rubidium zinc hydride Rb₂ZnH₄ (space group I4/mmm) by HSE06 -> theoretical E_g^dir 3.271 eV
As₂GeTe₄ (space group R3̄m), -0.5% biaxial strain in the (0001) plane by HSE06 -> theoretical E_g^dir 0.543 eV